Computed values

Si DB backed by three Si atoms near the Si(001)/HfO2 interface, d = 0.7 Å into Si, interface 2: lower Si(001)/HfO2 by HSE06 (remark: one site in one model; this method missed its lab check) → 29Si isotropic hyperfine interaction at the main spin-bearing atom, charge state 0 -123.8 MHz